Compound  Symmetry  System  Theory  Remark  Result
AgCu4CoSn2  Pmm2  -  GGA-PBEsol  -  formation energy 0.05 eV per atom
Bi₂S₂Te  I4/mmm  -  SCAN+rVV10  -  density of states within about 0.2 eV of the Fermi level 0.338 states/eV per atom
Pd₃CuSr₂P₄  P4̄m2  under biaxial strain of +3% in the (001) plane  r²SCAN  -  mean in-plane stress, positive in tension 3.809 GPa
Ga₅NAs₄  Imm2  -  LDA  doubtful: it includes the strain energy of another functional's geometry  formation energy -0.32 eV per atom